Calculated properties

α-SiO2(0001) (quartz) with 9.7 geminal Si–OH groups per nm², F atom (bonded to B; one of 3 alike) of intact adsorbed BF3, coverage 0.70 per nm² / PBEsol ΔSCF on r²SCAN+rVV10 geometries (remark: its lab check passed, but had no case like this) / core-level F 1s binding energy (from the vacuum level of the adsorbate-free surface, calibrated to one measured line) 691.85 eV
fluorinated monoclinic HfO2(-111) with a surface F density of 18.3 × 10¹⁴ cm⁻², surface F atom (bonded to 2 Hf; 0.3 Å below the adsorbate-free surface's top heavy atom; one of 3 alike) beside intact adsorbed SiMe3(NMe2), coverage 0.76 per nm² / r²SCAN ΔSCF on r²SCAN+rVV10 geometries (remark: its lab check passed, but had no case like this; the surface is metastable, as it has a lower form; a bond of the surface opens) / core-level F 1s binding energy (from the vacuum level of the adsorbate-free surface, calibrated to one measured line) 692.68 eV
a-Al2O3 functionalized with OH at 7.2 groups/nm², F atom (bonded to B; accepting an H bond from O; one of 3 alike) of intact adsorbed BF3, coverage 0.90 per nm² / PBEsol ΔSCF on r²SCAN+rVV10 geometries (remark: its lab check passed, but had no case like this; one small patch, and a learned potential made the glass; the surface is metastable, as it has a lower form; a bond of the surface opens) / core-level F 1s binding energy (from the vacuum level of the adsorbate-free surface, calibrated to one measured line) 691.28 eV
Ru(0001)-p(2×2)-O (θ = 1/4, hcp sites), F atom (bonded to H, and to Ru of the surface; donating an H bond to O) of intact adsorbed HF, coverage 0.99 per nm² / PBEsol ΔSCF on r²SCAN+rVV10 geometries (remark: its lab check passed, but had no case like this) / core-level F 1s binding energy (from the Fermi level, calibrated to one measured line) 686.26 eV
bare Ir(111) surface, F atom (bonded to Ir of the surface; one of 3 alike) of reacted SF6 (split into F3S (on Ir) and 3 × F (on Ir)), coverage 0.98 per nm² / r²SCAN ΔSCF on r²SCAN+rVV10 geometries (remark: its lab check passed, but had no case like this; other products may be lower) / core-level F 1s binding energy (from the Fermi level, calibrated to one measured line) 681.96 eV
bare Mo(110), F atom (bonded to C; one of 3 alike) of intact adsorbed CF3COOH, coverage 0.89 per nm² / RPBE ΔSCF on r²SCAN+rVV10 geometries (remark: its lab check passed, but had no case like this) / core-level F 1s binding energy (from the Fermi level, calibrated to one measured line) 687.63 eV
pristine p(2×2)-reconstructed Si(100) with buckled dimers, F atom (bonded to S; one of 4 alike) of intact adsorbed SF4, coverage 0.85 per nm² / HSE06 ΔSCF on r²SCAN+rVV10 geometries (remark: its lab check passed, but had no case like this; at best metastable, as a reacted form is lower) / core-level F 1s binding energy (from the vacuum level of the adsorbate-free surface, calibrated to one measured line) 689.60 eV